First-principles data

BaMgS2(001) surface (Pnma), 6.9 Å film
functional: GGA-PBEsol
E_vac − E_VBM: 5.82 eV